formula & space group & theory & volume [Å³ per atom] \\
\hline
ScAl & P2$_{1}$/m & r²SCAN & 20.2 \\